1. bare W(110) surface, surface W atom (bonded to 10 W, and to C of the adsorbate; level with the adsorbate-free surface's top heavy atom; one of 3 alike) beside intact adsorbed CO, adsorbed at a surface density of 0.88 × 10¹⁴ per cm²: RPBE ΔSCF on r2SCAN+rVV10 geometries (remark: its lab check passed, but had no case like this) W 4f7/2 core-electron binding energy (CEBE) from E_F on a scale anchored to one measured line 31.25 eV, ΔBE(W 4f7/2) vs. the substrate peak -0.14 eV